Computed values

Calculations on a surface Rh atom (bonded to 9 Rh, and to Mo of the adsorbate; 0.1 Å below the adsorbate-free surface's top heavy atom) beside the adsorbed product of the step MoCl5 → MoCl4* + Cl* on pristine Rh(111) (coverage 1.01 per nm²) with r2SCAN+rVV10 (remark: the product may have lower forms) yield a minimum bond distance r_min(Rh–Rh) of 2.58 Å, a longest Rh–Rh bond of 2.74 Å and a surface–adsorbate Rh–Mo bond length of 2.30 Å.